## PdRb2H6 (Fm-3m)
HSE results
calculated smallest direct gap: 4.503 eV

## InTi2S (R3m)
SevenNet-l3i5 (machine-learned potential) results
volume: 18 Å³/atom

## inverse Heusler GaFeMn2 (F-43m), -3% biaxial strain parallel to (001), zero out-of-plane strain
revTPSS results
remark: doubtful
density of states within about 0.2 eV of the Fermi level: 0.817 states/eV per atom
mean Fermi velocity: 1.583 10⁵ m/s
spin polarisation near the Fermi level: 91.57 %
largest spin moment on one atom: 2.895 μB

## Zn2Be2S3Se (Pm)
PET-OMat-S (machine-learned potential) results
shear modulus (Hill average): 41.61 GPa
Young's modulus (Hill average): 105.0 GPa
Poisson's ratio (Hill average): 0.262
longitudinal speed of sound in a polycrystal: 5.867 km/s
transverse speed of sound in a polycrystal: 3.333 km/s
elastic Debye temperature: 421.3 K